- TiO2(101) (anatase, clean surface), Cl atom (bonded to Mo, and to Ti of the surface; Cl-Mo 2.43 Å, Cl-surface Ti 2.65 Å) of intact adsorbed MoOCl4, 0.86 nm⁻² coverage: r2SCAN ΔSCF on r2SCAN+rVV10 geometries (remark: not checked against measurements; partly dissociated, with a bond stretched by over 18%; at best metastable, as a reacted form is lower) Cl 2p3/2 BE shift (reference: Cl attached to Mo in MoOCl4 vapor) -1.69 eV, ΔBE_initial(Cl 2p3/2) vs. Cl bonded to Mo in MoOCl4(g) -0.54 eV, electronic relaxation part of the chlorine 2p3/2 XPS shift, referenced to Cl attached to Mo in MoOCl4 vapour -1.15 eV
- hydroxylated monoclinic ZrO2(-111), with 4.5 bridging OH per nm², Cl atom (bonded to Si) of intact adsorbed SiH2Cl2, coverage 0.75 per nm²: HSE06 ΔSCF on r2SCAN+rVV10 geometries (remark: not checked against measurements; at best metastable, as a reacted form is lower; a bond of the surface opens) Cl 2p3/2 BE shift (reference: Cl attached to Si in SiH2Cl2 vapor) -3.53 eV
- bare amorphous Al2O3, Cl atom (in Cl3Zr; bonded to Zr; one of 2 alike) of reacted ZrCl4 (split into Cl3Zr (on Al and O) and Cl (on Al)), coverage 0.90 per nm²: HSE06 ΔSCF on r2SCAN+rVV10 geometries (remark: not checked against measurements; one small patch, and a learned potential made the glass; other products may be lower) Cl 2p3/2 BE shift (reference: Cl attached to Zr in ZrCl4 vapor) -1.08 eV
- hydroxyl-covered monoclinic HfO2(-111) with OH densities of 2.3 nm⁻² (terminal) and 2.3 nm⁻² (bridging), Cl atom (bonded to Hf of the surface) of intact adsorbed SOCl2, 0.76 nm⁻² coverage: HSE06 ΔSCF on r2SCAN+rVV10 geometries (remark: not checked against measurements; partly dissociated, with a bond stretched by over 18%; at best metastable, as a reacted form is lower) Cl 2p3/2 BE shift (reference: Cl attached to S in SOCl2 vapor) -3.31 eV
- α-cristobalite SiO2(101) surface with 4.9 single silanol groups per nm², Cl atom (in Cl3H2NW; bonded to W; one of 3 alike) of the adsorbed product of the step O-WCl4* + NH3 → O-WCl3(NH2)* + HCl (earlier: WCl5 binds at O-H and loses Cl as HCl), 0.61 nm⁻² coverage: r2SCAN ΔSCF on r2SCAN+rVV10 geometries (remark: not checked against measurements; the product may have lower forms) Cl 2p3/2 BE shift (reference: Cl attached to H in HCl vapor) -3.03 eV, ΔBE_initial(Cl 2p3/2) vs. Cl bonded to H in HCl(g) -0.61 eV, electronic relaxation part of the chlorine 2p3/2 XPS shift, referenced to Cl attached to H in HCl vapour -2.42 eV
- clean Ge(100)-p(2×2) with buckled dimers, Cl atom (bonded to Ge of the surface; one of 2 alike) of reacted GeCl4 (split into Cl2Ge (on Ge) and 2 × Cl (on Ge)), 0.78 nm⁻² coverage: r2SCAN ΔSCF on r2SCAN+rVV10 geometries (remark: not checked against measurements; other products may be lower) Cl 2p3/2 BE shift (reference: Cl attached to Ge in GeCl4 vapor) -3.64 eV, ΔBE_initial(Cl 2p3/2) vs. Cl bonded to Ge in GeCl4(g) -1.51 eV, electronic relaxation part of the chlorine 2p3/2 XPS shift, referenced to Cl attached to Ge in GeCl4 vapour -2.13 eV
- uncovered (111) face of platinum, Cl atom (in Cl3Si; bonded to Si; one of 2 alike) of reacted SiHCl3 (split into Cl3Si (on Pt) and H (on Pt)), 0.94 nm⁻² coverage: r2SCAN ΔSCF on r2SCAN+rVV10 geometries (remark: not checked against measurements; other products may be lower) Cl 2p3/2 binding energy shift relative to Cl bonded to Si in gas-phase SiHCl3 (work function of the adsorbate-free surface added) -2.02 eV, Cl 2p3/2 BE shift, initial-state part (adsorbate-free surface WF added, reference: Cl bonded to Si in gas-phase SiHCl3) 0.21 eV, electronic relaxation part of the work-function-corrected chlorine 2p3/2 XPS shift vs. Cl attached to Si in SiHCl3 vapour (Φ of the adsorbate-free surface added) -2.23 eV